## Ti5Sn3 [P63/mcm]
HSE03 results
density of electronic states g(E) within roughly 0.4 eV on either side of the Fermi level: 0.598 states/eV per atom

## BaSrRhGe [R3m], calcium dopant on a strontium site, site fraction 1/7
HSE results
density of electronic states g(E) within roughly 0.4 eV on either side of the Fermi level: 0.770 states/eV per atom